Calculated properties

Within DFT (r2SCAN), an O atom (bonded to 4 In; 3.93 Å from the defect) at an O vacancy (charge +2; the missing O was bonded to 1 In and 2 Ga; nearest metals Ga at 2.0 Å, In at 2.1 Å, Ga at 2.3 Å, Zn at 2.7 Å and In at 3.4 Å) in amorphous In-Ga-Zn-O (In:Ga:Zn = 3:1:1) (remark: such values missed their lab check; a learned potential made the glass) is found to have a ¹⁷O NMR quadrupolar coupling parameter C_Q of -1.89 MHz and an asymmetry parameter η of the electric field gradient tensor of 0.36.

Within DFT (r2SCAN), an O atom (bonded to 3 In; 3.05 Å from the defect) at interstitial H (charge -1; as H on metal; nearest metals Zn at 1.6 Å, In at 2.0 Å, Zn at 2.8 Å, Zn at 3.5 Å and Zn at 3.6 Å) in amorphous In-Ga-Zn-O (In:Ga:Zn = 2:1:2) (remark: such values missed their lab check; a learned potential made the glass; usually not the lowest form at this charge) is found to have a ¹⁷O NMR quadrupolar coupling parameter C_Q of 4.55 MHz and an asymmetry parameter η of the electric field gradient tensor of 0.81.

Within LAK on r²SCAN geometries, an O atom (bonded to 2 In and 1 Ga; 3.30 Å from the defect) at an O vacancy (charge 0; the missing O was bonded to 1 In, 1 Ga and 2 Zn; nearest metals In at 1.5 Å, Ga at 1.8 Å, Zn at 2.2 Å, Zn at 2.7 Å and Ga at 3.5 Å) in a-InGaZnO₄ model prepared by cooling at 3 K/ps (remark: such values missed their lab check; a learned potential made the glass; includes a lasting rearrangement of the glass) is found to have a ¹⁷O NMR quadrupolar coupling parameter C_Q of 3.53 MHz.

An O atom (bonded to 3 Ga at 1.85 to 1.98 Å) (the higher in coupling of 2 such) in amorphous form of Ga₂O₃ (defect-free quenched configuration #4) was studied in HSE06 on r²SCAN geometries (remark: such values missed their lab check; a learned potential made the glass), where its ¹⁷O NMR quadrupolar coupling parameter C_Q equals 6.78 MHz.

An O atom (bonded to 3 In; 3.99 Å from the defect) at interstitial H (charge +1; as a hydroxyl; nearest metals In at 2.3 Å, In at 2.6 Å, Zn at 2.6 Å, In at 2.6 Å and In at 2.8 Å) in amorphous In-Ga-Zn oxide (In:Ga:Zn = 4:1:1) was studied in LAK on r²SCAN geometries (remark: such values missed their lab check; a learned potential made the glass), where its ¹⁷O NMR quadrupolar coupling parameter C_Q equals 4.81 MHz.

Within LAK on r²SCAN geometries, an O atom (bonded to 3 In and 1 Ga at 1.92 to 2.42 Å) (the lower in coupling of 2 such) in amorphous indium-gallium oxide (3:1 In:Ga) (defect-free quenched configuration #3) (remark: such values missed their lab check; a learned potential made the glass) is found to have a ¹⁷O NMR quadrupolar coupling parameter C_Q of -2.38 MHz.

An O atom (bonded to 1 In, 1 Ga and 1 Zn at 1.84 to 2.15 Å) in amorphous In-Ga-Zn-O (In:Ga:Zn = 5:1:6) (defect-free quenched configuration #1) was studied in HSE06 on r²SCAN geometries (remark: such values missed their lab check; a learned potential made the glass), where its ¹⁷O NMR quadrupolar coupling parameter C_Q equals 5.34 MHz.

Within r²SCAN with semicore states, an O atom (bonded to 1 In, 1 Ga and 1 Zn at 1.88 to 2.10 Å) in amorphous In-Ga-Zn-O (In:Ga:Zn = 1:1:2) (defect-free quenched configuration #1) (remark: such values missed their lab check; a learned potential made the glass) is found to have a ¹⁷O NMR quadrupolar coupling parameter C_Q of 3.04 MHz.

Within LAK on r²SCAN geometries, an O atom (bonded to 2 In and 1 Ga; 1.88 Å from the defect) at interstitial H (charge -1; as a hydroxyl; nearest metals Zn at 2.5 Å, In at 2.7 Å, In at 2.8 Å, Ga at 2.9 Å and Zn at 2.9 Å) in amorphous In-Ga-Zn-O (In:Ga:Zn = 2:2:1) (remark: such values missed their lab check; a learned potential made the glass; it may ionize in a larger cell; metals trap two of the electrons, and in HSE06 such forms are almost never as stable as charge +1; includes a lasting rearrangement of the glass; the sign means little, as η is near 1) is found to have a ¹⁷O NMR quadrupolar coupling parameter C_Q of -3.88 MHz.

Within HSE06 on r²SCAN geometries, an O atom (bonded to 3 In; 3.31 Å from the defect) at an O vacancy holding two H (charge +2; as one H on metal and a hydroxyl; the missing O was bonded to 2 In and 2 Zn; nearest metals Zn at 1.9 Å, In at 2.2 Å, In at 2.2 Å, Zn at 2.6 Å and Zn at 3.5 Å) in amorphous In-Ga-Zn-O (In:Ga:Zn = 2:1:1) (remark: such values missed their lab check; a learned potential made the glass) is found to have a ¹⁷O NMR quadrupolar coupling parameter C_Q of 4.19 MHz.

An O atom (bonded to 3 In at 2.08 to 2.19 Å) in amorphous In2O3 (defect-free, quenched sample 2) was studied in DFT (r2SCAN) (remark: such values missed their lab check; a learned potential made the glass), where its ¹⁷O NMR quadrupolar coupling parameter C_Q equals 5.98 MHz and its asymmetry parameter η of the electric field gradient tensor equals 0.43.

Within HSE06 on r²SCAN geometries, an O atom (bonded to 2 In, 1 Ga and 1 Zn at 1.95 to 2.26 Å) in amorphous In-Ga-Zn oxide (In:Ga:Zn = 2:3:1) (defect-free, quenched sample 2) (remark: such values missed their lab check; a learned potential made the glass) is found to have a ¹⁷O NMR quadrupolar coupling parameter C_Q of 2.71 MHz.